First-principles data

compound & symmetry & method & energy relative to the R32 order [meV/atom] \\
\hline
ScLuO3 & R-3 & DFT-PBE & -7.186 \\
AlGaO$_{3}$ & R-3 & SevenNet-0+D3(BJ) (machine-learned potential) & -5.608 \\